crystal; space group; theory; formation energy [eV per atom]
AuTb2Ge6; #8; r²SCAN; -0.43
PtMnSr2O6; #225; r²SCAN+U; -2.08
CuMnO4H2; #8; r²SCAN+rVV10; -1.37
TiMnF8; #44; r²SCAN+U; -3.00